Calculated properties

Within r²SCAN, the (S_Ge–Sb_Ge) defect complex in Ge (at the measured lattice, charge +1, atom: Ge with 1 S at 2.39 Å and 3 Ge at 2.44 to 2.47 Å, 2.4 Å from the defect) is found to have a net Bader charge on Ge in the ground state of 0.25 e and a Ge Bader charge variation ΔQ with respect to the perfect lattice of 0.25 e.
Dissolved Mg in HfN (Fm-3m) (rich limits set by the pure elements or spontaneous vacancies, ignoring other compounds) was studied in optB86b-vdW on r²SCAN geometries (remark: not checked against measurements), where its equilibrium E_a for interstitial diffusion from the ground-state site, Hf-rich equals 10.79 eV and its equilibrium E_a for interstitial diffusion from the ground-state site, N-rich equals 12.45 eV.